Simulation summary

Formula  Symmetry  System  Method  Outer atoms move out from slab middle (Nb) [Å]
Nb5MoSn2  P-4m2  (001) face, terminated by half a plane of Nb over Nb2Sn  r²SCAN  -0.27